{"formula": "Ti3HfC4", "sg": "Pm-3m", "xc": "DFT (PBEsol)", "calculated density [g/cm^3]": 7.29, "ΔE vs. competing phases [meV per atom]": 54, "N(EF) [per eV per atom]": 0.13}
{"formula": "ErRhP", "sg": "Pnma", "case": "(101) surface", "xc": "r2SCAN meta-GGA", "specific surface energy [J/m²]": 1.26}
{"formula": "AlY3O6", "sg": "Cmc2_1", "xc": "HSE06 hybrid DFT", "net magnetization [μB per atom]": 0.00}
{"formula": "Ti3CSe", "sg": "Cmcm", "xc": "DFT (PBEsol)", "G-modulus [GPa]": 92, "Young's modulus E [GPa]": 231}
{"formula": "NaLiAg2Ge2", "sg": "Imm2", "xc": "r2SCAN meta-GGA", "calculated band gap [eV]": 0.00}
{"formula": "Ga2ZnSc3(11-21) surface", "sg": "P-3m1", "xc": "r2SCAN meta-GGA", "specific surface energy [J/m²]": 1.46}
{"formula": "CaSiTeO6", "sg": "P312", "case": "neutral O vacancy defect (Vac_O), O-rich", "xc": "r2SCAN meta-GGA", "formation energy E_f [eV]": 3.18}
{"formula": "BeTi4N2", "sg": "Cmcm", "xc": "HSE06 hybrid DFT", "calculated band gap [eV]": 0.00}